DFT results

HSE12 predicts that a freestanding sheet of SnTiSe$_{4}$ in C2/m, monoclinic (4L) has a density of states N(E) averaged over approximately E$_{F}$ ± 0.2 eV of 0.178 states/eV per atom.